{"formula": "Cu2NiO3(010) surface", "sg": "Pmmn, No. 59", "case": "18.7 Å film", "xc": "r2SCAN meta-GGA", "remark": "not the ground state", "calculated band gap [eV]": 0.00}
{"formula": "Hg5Se2Te3(100) surface", "sg": "I-4m2, No. 119", "case": "4.5 Å film", "xc": "PBEsol+D3(BJ)", "calculated band gap [eV]": 1.42}
{"formula": "Sn3Cd2S5", "sg": "C2/m, No. 12", "xc": "LC-ωPBE", "calculated band gap [eV]": 4.55}
{"formula": "LaIrSbO", "sg": "P4/nmm, No. 129", "xc": "HSE06 hybrid DFT", "calculated band gap [eV]": 0.00}
{"formula": "PdCu3", "sg": "I4/mmm", "case": "(100) surface, 5.5 Å film", "xc": "r²SCAN+SOC", "calculated band gap [eV]": 0.00, "lab value": "bulk PdCu3 (Fm-3m): band gap 0 eV (a metal, no gap)"}
{"formula": "chalcopyrite ZnGeN2(110) surface", "case": "9.6 Å film", "xc": "WC", "calculated band gap [eV]": 1.39, "lab value": "bulk ZnGeN2 (Pna21): band gap 3.2 eV"}
{"formula": "BaZn2Al(11-20) surface", "sg": "R3m, No. 160", "case": "6.5 Å film", "xc": "vdW-DF-cx", "calculated band gap [eV]": 0.00}
{"formula": "Y3Sc2InN6(100) surface", "sg": "C2/m, No. 12", "case": "15.0 Å film", "xc": "GGA-PBEsol", "calculated band gap [eV]": 0.21}
{"formula": "NaLiNb2Se4", "sg": "P-3m1", "case": "(10-10) surface, 12.1 Å film", "xc": "GGA-PBEsol", "calculated band gap [eV]": 0.00}
{"formula": "Ca4Ag2CN", "sg": "Amm2, No. 38", "xc": "vdW-DF3-opt2", "calculated band gap [eV]": 0.00}
{"formula": "La3NPSb", "sg": "P21/m, No. 11", "xc": "HSE06 hybrid DFT", "calculated band gap [eV]": 0.15}
{"formula": "AuBiO2", "case": "(001)-oriented film, about 12 Å thick (on the ordered crystal's own axes)", "xc": "HSE06 hybrid DFT", "calculated band gap [eV]": 2.28}
{"formula": "Co3Ni(10-10) surface", "sg": "P63/mmc, No. 194", "case": "8.5 Å film", "xc": "HSE06 hybrid DFT", "calculated band gap [eV]": 0.00}
{"formula": "Rh2Ga2Ge", "sg": "P-3m1, No. 164", "xc": "PBEsol+DMFT", "calculated band gap [eV]": 0.00}
{"formula": "Ca2MgPt2", "case": "(100)-oriented film, about 9 Å thick, with Sr for the outermost Ca", "xc": "HSE06 hybrid DFT", "calculated band gap [eV]": 0.00}
{"formula": "TlF3", "sg": "Pnma", "case": "(010) surface, 10.6 Å film", "xc": "r2SCAN meta-GGA", "calculated band gap [eV]": 2.31}
{"formula": "YScPd2(110) surface", "sg": "Fm-3m, No. 225", "case": "9.5 Å film", "xc": "HSE06 hybrid DFT", "calculated band gap [eV]": 0.00}
{"formula": "Pt2S3Se", "sg": "Cm, No. 8", "case": "isolated sheet, 2 layers", "xc": "WC", "calculated band gap [eV]": 0.81}
{"formula": "Sc3Ga4Ge2(10-10) surface", "sg": "P-62m, No. 189", "case": "11.9 Å film", "xc": "HSE12", "calculated band gap [eV]": 0.00}
{"formula": "WMoS2Te2", "sg": "P2/m", "case": "sheet, 3 layers", "xc": "HISS", "calculated band gap [eV]": 0.93}
{"formula": "Sr2VN3(001) surface", "sg": "C2/c, No. 15", "case": "6.1 Å film", "xc": "r2SCAN meta-GGA", "calculated band gap [eV]": 1.94}
{"formula": "La3Bi2Se", "case": "(10-10)-oriented film, about 12 Å thick (on the ordered crystal's own axes), with As for the outermost Bi", "xc": "HSE06 hybrid DFT", "calculated band gap [eV]": 0.00}
{"formula": "Hf4NiSi(101) surface", "sg": "P4/mcc, No. 124", "case": "8.0 Å film", "xc": "GGA-PBEsol", "calculated band gap [eV]": 0.00}
{"formula": "Sr2P(001) surface", "sg": "Fd-3m, No. 227", "case": "6.2 Å film", "xc": "HSE06 hybrid DFT", "calculated band gap [eV]": 0.00}
{"formula": "Au3Sb2", "sg": "Pbam, No. 55", "xc": "HISS+SOC", "calculated band gap [eV]": 0.00}
{"formula": "Ti2Pt2In", "case": "(100) film, about 7 Å thick (on the ordered crystal's own axes)", "xc": "HSEsol", "calculated band gap [eV]": 0.00}
{"formula": "RbLiSnBr5Cl", "sg": "P1", "xc": "r2SCAN meta-GGA", "calculated band gap [eV]": 2.44}
{"formula": "TiF", "sg": "R-3m", "case": "sheet, 1 layer", "xc": "HSE06+D3(BJ)", "calculated band gap [eV]": 0.00}
{"formula": "YNi2Zn(001) surface", "sg": "Pmma, No. 51", "case": "19.6 Å film", "xc": "HSE06 hybrid DFT", "calculated band gap [eV]": 0.00}
{"formula": "Sr2ZnPAs", "sg": "P21/m", "xc": "SOGGA", "calculated band gap [eV]": 0.39}
{"formula": "double perovskite Ca2ScOsO6(010) surface", "case": "5.6 Å film", "xc": "GGA-PBEsol", "remark": "not the ground state", "calculated band gap [eV]": 0.45}
{"formula": "InNbO4", "sg": "I41/a, No. 88", "xc": "HSE06 hybrid DFT", "calculated band gap [eV]": 3.89}